DFT results

When the (11-20) face of hafnium zirconium nitride Hf2ZrN2 (space group R3m) (9.6 Å thick layer) is calculated with PBEsol, the γ_surf is 2.48 J/m2.
We ran PBEsol on tin at the scandium position in scandium aluminum nitride Sc4AlN5 (space group I4/m) (1 out of 12) and found that its substitution energy is 4.86 eV.
We ran PBEsol on the (100) face of Ca2MgAsSb (space group Cmc21) (8.8 Å thick layer) and found that its ionization potential is 3.80 eV.
When Yb2Pd3Ir (space group R-3m) is calculated with HSE06 (remark: doubtful: it includes the strain energy of another functional's geometry), the mixing energy relative to YbIr2 and YbPd2 in the Fd-3m structure is 63.86 meV atom⁻¹.
When a (110) film of MgTaPt2 (about 12 Å thick, with Zn for the outermost Mg) is calculated with PBEsol, the density of electronic states g(E) within roughly 0.2 eV on either side of the Fermi level is 0.590 states/eV per atom.
When the (001) surface of MgV4S8 (space group F-43m) (4.9 Å film) is calculated with PBEsol, the magnetization M is 0.46 μB per atom.
We ran HSEsol on the rubidium chromium chloride RbCrCl3 (space group C2/c) (remark: not the ground state) and found that its magnetization M is 0.80 μB per atom.
When the (010) surface of FeN2 (space group Pnnm) (4.6 Å film) is calculated with LDA (remark: doubtful: it includes the strain energy of another functional's geometry), the γ_surf is 1.47 J/m2.
When the platinum zinc antimonide Pt3ZnSb2 (space group Cmcm) is calculated with optB88-vdW (remark: doubtful: it includes the strain energy of another functional's geometry), the E_form is -0.28 eV/atom.
When indium at the molybdenum position in NbMoS2Se2 (space group P-6m2) (1 out of 4) is calculated with LDA (remark: doubtful: the cells may differ in a second way, such as a distortion that only some of them made, so their differences needn't come from the stated change), the density of electronic states g(E) within roughly 0.4 eV on either side of the Fermi level is 0.679 states/eV per atom.
We ran HLE16 on the (100) surface of CuNb2O6 (space group P-1) (7.3 Å film) (remark: not the ground state) and found that its magnetization M is 0.11 μB per atom.
We ran r²SCAN+SOC on a neutral Ti vacancy (site 3 of 4) in ZrNbTi6Si8 (space group P2/m) (32-atom cell, from the pure elements) and found that its formation energy is 1.72 eV.
We ran PBEsol on the (110) surface of MnGe4Se5 (space group I4) (12.3 Å film) and found that its maximum spin magnetic moment on a single atom is 4.084 Bohr magnetons.
When chromium at the molybdenum position (site 1 of 3) in WMo3S6Te2 (space group P3m1) (1 out of 9) is calculated with r²SCAN+rVV10, the calculated maximum gap around the Fermi energy is 0.204 eV and the calculated energy of the lowest unoccupied state relative to the highest occupied state is 0.204 eV.
When the (10-10) face of Hf3RhCo2Al3 intermetallic (space group P-62m) (17.8 Å thick layer) is calculated with SevenNet-0 (machine-learned potential), the γ_surf is 1.66 J/m2.
We ran r²SCAN on La2Cr4SiGe3C2 (space group I4mm) (remark: doubtful: it includes the strain energy of another functional's geometry) and found that its mixing energy relative to LaCr2Si2C and LaCr2Ge2C in the P4/mmm structure is 2.217 meV atom⁻¹.
When the (11-20) surface of Al5PSb4 (space group R3m) (6.4 Å film) is calculated with HISS, the electron affinity is 4.81 eV.
When the (110) surface of ScPtNiSn (space group F-43m) (4.5 Å film) is calculated with PBEsol, the calculated band-gap energy is 0.00 eV.
We ran PBEsol on the (010) face of K2Ag2GeSe4 (space group Fddd) (10.2 Å thick layer) and found that its electron affinity is 3.71 eV.
When ZrTiCo2Ni12 intermetallic (space group I4/mmm) is calculated with r²SCAN, the magnetization M is 0.52 μB per atom.
We ran r²SCAN on iron at the chromium position in CrAu6In intermetallic (space group P4/mmm) (1 out of 4) (remark: not the ground state; doubtful: the run may have ended in a false, metastable or unconverged electronic or spin state) and found that its density of electronic states g(E) within roughly 0.4 eV on either side of the Fermi level is 0.392 states/eV per atom and its spin polarization near the Fermi level is -4.10 %.
When the (001) face of strontium rhodium antimonide Sr2Rh3Sb4 (space group Fmmm) (13.3 Å thick layer) is calculated with HSEsol (remark: doubtful: it includes the strain energy of another functional's geometry), the γ_surf is 0.29 J/m2.
We ran SG4 on the (001) surface of Y2Se3 (space group Fddd) (18.1 Å film) and found that its calculated band-gap energy is 1.41 eV.
We ran rVV10 on sulfur at the fluorine position (site 1 of 2) in magnesium molybdenum fluoride MgMoF6 (space group C2/m) (1 out of 24) and found that its substitution energy is 3.73 eV.
When Sc4MgCdS8 (space group F-43m) is calculated with PET-OMat-S (machine-learned potential), the mixing energy relative to Sc2CdS4 and Sc2MgS4 in the Fd-3m structure is 1.017 meV atom⁻¹.
When the (110) face of calcium chromium oxide Ca2Cr3O8 (space group C2/m) (10.2 Å thick layer) is calculated with r²SCAN, the electron affinity is 4.63 eV.
We ran PBEsol on CoNi2Sn4 intermetallic (space group R-3m) and found that its elastic stiffness coefficient c33 is 170.6 GPa, its elastic stiffness coefficient c44 is 75.83 GPa and its Poisson's ratio (Hill) is 0.300.
We ran PET-MAD-S 1.6 (machine-learned potential) on SrIr2In2 intermetallic (space group P4/nmm) and found that its E_form is -0.33 eV/atom.
We ran r²SCAN on Ag9PdCu6 intermetallic (space group Pm) (short dopant–dopant distance) and found that its shortest Pd–Pd distance is 2.810 Å.
When BeAg2SnTe3S (space group P1) is calculated with HSE06, the ⟨d_NN⟩ for Te is 2.466 Å.
We ran SCAN+rVV10 on a neutral vacancy on the aluminum sublattice in Ni2ZnAl2 intermetallic (space group P-3m1) (30-site supercell) and found that its density of electronic states g(E) within roughly 0.4 eV on either side of the Fermi level is 0.453 states/eV per atom.
We ran HSE06 on the (100) surface of LaAu2Zn2 (space group I4/mmm) (4.1 Å film) (remark: doubtful: it includes the strain energy of another functional's geometry) and found that its γ_surf is 1.05 J/m2.